| crystal | space group | method | result |
|---|---|---|---|
| Hf-Rh-Cu-Zn compound HfRhCuZn | I-4m2 | r2SCAN | electric field gradient Vzz at Cu -1.02 ×10²¹ V/m²; EFG asymmetry parameter η at the Cu site 0.00; Cu NQCC (absolute value) 5.42 MHz; highest nuclear quadrupole resonance frequency of copper 2.71 MHz; electric field gradient Vzz at Zn 0.12 ×10²¹ V/m²; EFG asymmetry parameter η at the Zn site 0.00 |
| SrB4Se7 | Pmn21 | r2SCAN | electric field gradient Vzz at Sr 1.14 ×10²¹ V/m²; EFG asymmetry parameter η at the Sr site 0.78; Sr NQCC (absolute value) 8.38 MHz; highest nuclear quadrupole resonance frequency of strontium 1.32 MHz |
| CaU(PO4)2 | Pnma | r2SCAN+U | electric field gradient Vzz at Ca 2.08 ×10²¹ V/m²; EFG asymmetry parameter η at the Ca site 0.35; Ca NQCC (absolute value) 2.06 MHz; highest nuclear quadrupole resonance frequency of calcium 0.435 MHz |
| Zr-Pd-Au compound ZrPd4Au7 | P-1 | r2SCAN | electric field gradient Vzz at Zr 3.33 ×10²¹ V/m²; EFG asymmetry parameter η at the Zr site 0.35; Zr NQCC (absolute value) 14.2 MHz; highest nuclear quadrupole resonance frequency of zirconium 4.15 MHz |